formula, system, method, remark, "adsorption-induced change in vacuum level, ΔE_vac [eV]"
Si2H6 on GaN(0001) with 75% of top Ga sites capped by NH2 and 25% by NH3, "undissociated, 0.95 molecules/nm²", r²SCAN+rVV10, the slab has an unscreened polarization field, 0.11